OH-terminated amorphous SiO2 (4.1 OH nm⁻²), reaction O-H* + MoCl5 → O-MoCl4* + HCl at a full inhibitor layer of butanoic acid (bound by nPrCOOH + OH* → C4H7O2* + H2O; 3.4 per nm²), less one molecule per cell,, 1.45 nm² surface unit cell, gas-phase pressure of 10 Pa by transition-state theory on r2SCAN+rVV10 (remark: not checked against measurements; an unconfirmed saddle; one patch of a glass that a learned potential made; the slab has a lower form; with estimated vibrations) -> Arrhenius parameter Ea for the rate constant from the adsorbed state at 400 °C 0.95 eV, log10 of the pre-exponential factor for the reaction from the adsorbed state in s⁻¹ at 400 °C 13.2, log10 of the forward rate constant from the adsorbed state (s⁻¹) at 400 °C 6.1, log10 of the reactive sticking probability at 400 °C -3.2
non-crystalline Si3N4 with 4.3 surface NH2 and 4.3 surface NH per square nanometer, reaction N-H* + MoCl5 → N-MoCl4* + HCl at a full inhibitor layer of benzenethiol (bound by PhSH + NH2* → C6H5S* + NH3; 3.4 per nm²), less one molecule per cell,, 1.16 nm² surface unit cell, gas-phase pressure of 10 Pa by transition-state theory on rev-vdW-DF2//r2SCAN+rVV10 (remark: not checked against measurements; from a constrained structure, not a true saddle; its edge-sharing tetrahedra may be unusually reactive; one patch of a glass that a learned potential made; the slab has a lower form; with estimated vibrations) -> Arrhenius parameter Ea for the rate constant from the adsorbed state at 400 °C 0.50 eV, log10 of the forward rate constant from the adsorbed state (s⁻¹) at 400 °C 9.4, log10 of the reactive sticking probability at 400 °C -1.6
clean (0001) surface of ruthenium, reaction Ru(dmbd)(CO)3 → Ru(dmbd)(CO)2* + CO* (Ru(dmbd)(CO)3 = tricarbonyl(2,3-dimethylbutadiene)ruthenium) at a full inhibitor layer of (dimethylamino)trimethylsilane (bound by SiMe3(NMe2) → SiC5H14N* + ½ H2; 1.9 per nm²), less one molecule per cell,, 1.57 nm² surface unit cell, gas-phase pressure of 10 Pa by transition-state theory on r2SCAN+rVV10 (remark: not checked against measurements; from a constrained structure, not a true saddle; with estimated vibrations) -> Arrhenius parameter Ea for the rate constant from the adsorbed state at 250 °C 0.18 eV, log10 of the pre-exponential factor for the reaction from the adsorbed state in s⁻¹ at 250 °C 13.1, log10 of the forward rate constant from the adsorbed state (s⁻¹) at 250 °C 11.4, common logarithm of the rate coefficient for the reverse process (per second) at 250 °C 8.1, log₁₀ of the forward reaction rate per surface site (s⁻¹) at 250 °C, back reaction ignored 4.1
OH-terminated amorphous Al2O3 (7.2 OH nm⁻²), reaction [C2H3O2]* + Ru(tmm)(CO)3 → [C2H3O2]Ru(tmm)(CO)2* + CO (Ru(tmm)(CO)3 = tricarbonyl(trimethylenemethane)ruthenium) at a full inhibitor layer of acetic acid (bound by AcOH + OH* → C2H3O2* + H2O; 5.4 per nm²), 1.11 nm² surface unit cell, gas-phase pressure of 10 Pa by transition-state theory on ωB97M-V//r2SCAN+rVV10 (remark: not checked against measurements; an unconfirmed saddle; one patch of a glass that a learned potential made; the reference layer relaxed to a lower form; the slab has a lower form; with estimated vibrations) -> Arrhenius parameter Ea for the rate constant from the adsorbed state at 250 °C 1.52 eV, log10 of the forward rate constant from the adsorbed state (s⁻¹) at 250 °C -2.7, common logarithm of the rate coefficient for the reverse process (per second) at 250 °C 5.6, log10 of the reactive sticking probability at 250 °C -15.6
amorphous HfO2 with 6.7 OH per nm², reaction O-H* + Hf(MeCp)2Me(OMe) → O-Hf(MeCp)2(OMe)* + CH4 (Hf(MeCp)2Me(OMe) = methoxo(methyl)bis(methylcyclopentadienyl)hafnium) at a full inhibitor layer of butylphosphonic acid (bound by BuPO3H2 + OH* → PC4H10O3* + H2O; 3.3 per nm²), less one molecule per cell,, 1.19 nm² cell, gas at 10 Pa by transition-state theory on HSE06-D3(BJ)//r2SCAN+rVV10 (remark: not checked against measurements; an unconfirmed saddle; one patch of a glass that a learned potential made; with estimated vibrations) -> Arrhenius parameter Ea for the rate constant from the adsorbed state at 250 °C 0.95 eV, log10 of the forward rate constant from the adsorbed state (s⁻¹) at 250 °C 2.3, log10 of the reactive sticking probability at 250 °C -4.2
clean (111) surface of copper, reaction [C4H9S]* + HfCpCl3 → Cl* + [C4H9S]Hf(C5H5)Cl2 (HfCpCl3 = trichloro(cyclopentadienyl)hafnium) at a full inhibitor layer of butanethiol (bound by BuSH → C4H9S* + ½ H2; 6.1 per nm²), less one molecule per cell,, 1.48 nm² surface unit cell, gas-phase pressure of 10 Pa by transition-state theory on r2SCAN+rVV10 (remark: not checked against measurements; from a constrained structure, not a true saddle; the top may be a constrained point on the way into the layer; with estimated vibrations) -> Arrhenius parameter Ea for the rate constant from the adsorbed state at 250 °C 1.79 eV, log10 of the pre-exponential factor for the reaction from the adsorbed state in s⁻¹ at 250 °C 12.7, log10 of the forward rate constant from the adsorbed state (s⁻¹) at 250 °C -4.5, log10 of the reactive sticking probability at 250 °C -17.8
AlN(0001), with NH2 on three in four of the top Al atoms and NH3 on the rest, reaction N-H* + HfCp(NMe2)3 → N-Hf(C5H5)(NMe2)2* + HNMe2 (HfCp(NMe2)3 = (cyclopentadienyl)tris(dimethylamido)hafnium), 1.00 nm² cell, gas at 10 Pa by transition-state theory on r2SCAN+rVV10 (remark: this method missed its lab check on sticking probabilities; an upper limit; the polar slab has an unscreened field; the product isn't quite the equation's) -> Arrhenius parameter Ea for the rate constant from the adsorbed state at 250 °C 2.10 eV, log10 of the pre-exponential factor for the reaction from the adsorbed state in s⁻¹ at 250 °C 11.0, log10 of the forward rate constant from the adsorbed state (s⁻¹) at 250 °C -9.2, log10 of the reactive sticking probability at 250 °C -21.8
TiN(111) with a full monolayer of O at the next-layer N lattice sites and 1/3 ML H bonded to O, reaction OH* + Hacac → acac* + H2O (Hacac = acetylacetone (enol)), 0.93 nm² surface unit cell, gas-phase pressure of 10 Pa by transition-state theory on r2SCAN+rVV10 (remark: this method missed its lab check on sticking probabilities; a higher saddle may lie on the way) -> Arrhenius parameter Ea for the rate constant from the adsorbed state at 250 °C 3.00 eV, log10 of the pre-exponential factor for the reaction from the adsorbed state in s⁻¹ at 250 °C 13.3, log10 of the forward rate constant from the adsorbed state (s⁻¹) at 250 °C -15.6, common logarithm of the rate coefficient for the reverse process (per second) at 250 °C -5.6, log10 of the reactive sticking probability at 250 °C -24.4
clean (110) surface of tungsten, reaction Mo(CO)6 → Mo(CO)5* + CO* at a full inhibitor layer of acetylacetone (enol) (bound by Hacac → C5H7O2* + ½ H2; 2.7 per nm²), 1.48 nm² surface unit cell, gas-phase pressure of 10 Pa by transition-state theory on optB88-vdW//r2SCAN+rVV10 (remark: not checked against measurements; from a constrained structure, not a true saddle; other bonds change too; the inhibitors move aside, over an unknown barrier; the top may be a constrained point on the way into the layer; with estimated vibrations) -> Arrhenius parameter Ea for the rate constant from the adsorbed state at 250 °C 2.40 eV, log10 of the forward rate constant from the adsorbed state (s⁻¹) at 250 °C -12.7, common logarithm of the rate coefficient for the reverse process (per second) at 250 °C -1.2, log₁₀ of the forward reaction rate per surface site (s⁻¹) at 250 °C, back reaction ignored -21.3